Calculated properties

[LDA] L12 Ni₃Fe (Pm3̄m, No. 221), V_Ni (q = 0), 32-atom host supercell: mean outward shift of the defect site's first shell of neighbours = -0.030 Å, largest shift of a host atom = 0.063 Å
[r2SCAN] Zr₃CN (R3c, No. 161), C_N (q = 0), 30-atom host supercell: mean outward shift of the defect site's first shell of neighbours = 0.018 Å, largest shift of a host atom = 0.028 Å
[PBE] MgCd₂Zn₃O₆ (C2, No. 5), V_Zn (q = 0) (site 1 of 2), 36-atom host supercell: mean outward shift of the defect site's first shell of neighbours = 0.367 Å, largest shift of a host atom = 0.408 Å
[r2SCAN] Cu4InGa3O8 (P2/m), neutral In-on-Ga antisite (site 2 of 3), 32-atom cell: mean outward shift of the defect site's first shell of neighbours = 0.127 Å, largest shift of a host atom = 0.146 Å
[PBEsol] Bi₂FeAlO₆ (R3, No. 146), Fe_Al (q = 0), 40-atom host supercell (remark: not the ground state): mean outward shift of the defect site's first shell of neighbours = -0.010 Å, largest shift of a host atom = 0.125 Å
[PBE] Ga2AlPSb2 (P3m1), neutral Sb vacancy (next to 4 Ga), 24-atom cell: mean outward shift of the defect site's first shell of neighbours = -0.206 Å, largest shift of a host atom = 0.412 Å
[PBE] GeSiCSn (R3m, No. 160), V_Sn (q = 0), 28-atom host supercell: mean outward shift of the defect site's first shell of neighbours = 0.423 Å, largest shift of a host atom = 0.425 Å
[r2SCAN] β′-AgCd, V_Ag (q = 0), 32-atom host supercell: mean outward shift of the defect site's first shell of neighbours = -0.112 Å, largest shift of a host atom = 0.112 Å